isolated Cu adatom at an In-alloyed B-type step edge on Cu(111) (In in alternate edge sites) / transition-state theory on RPBE with r²SCAN+rVV10's prefactor (remark: the same calculation in r2SCAN+rVV10 missed its lab check on barriers; the adatom is metastable, as it's lower once it enters or rearranges the surface; the added element's arrangement is assumed) / Γ_hop per path for step descent at 25 °C: 340000 s⁻¹ / Γ_hop per path for step descent at 100 °C: 9.7e+06 s⁻¹ / Γ_hop per path for step descent at 250 °C: 4.5e+08 s⁻¹ / Γ_hop per path for step descent at 400 °C: 3.7e+09 s⁻¹